Calculations on boron-site carbon next to a boron vacancy in cubic BN (charge 0, spin 1, about Cs symmetry, nucleus: B with 4 N at 1.51 to 1.60 Å, 4.01 Å from the atom with the most spin, mean of 2 alike) with DD-PBE0 on HSE06 geometries yield an isotropic hyperfine parameter a for ¹¹B of -7.56 MHz, an A_dip(¹¹B) (A∥ = A_iso + 2A_dip) of 1.43 MHz, a ¹¹B quadrupolar coupling constant CQ of -0.68 MHz and a spin-up minus spin-down electron count in the atom's Voronoi cell of -0.002 electrons.